Task: estimate the r2SCAN result for the (100) surface plane of monoclinic V2NbO6 in P21, monoclinic (remark: on (100), O next to Nb, H to Nb and O).
Answer: dissociation barrier of adsorbed H2O (r2SCAN) 1.19 eV and r2SCAN saddle-point energy for H2O dissociation -0.06 eV

Q: What does r2SCAN give for the (0001) surface plane of hexagonal GaPtBa in P-6m2, hexagonal?
A: The work function φ is 1.80 eV.

Task: estimate the r2SCAN result for SrPd5Si in P4/mmm.
Answer: B0 119 GPa

Q: What does r2SCAN give for Ca2HgAl in Fm-3m?
A: The formation enthalpy is -0.39 eV atom⁻¹.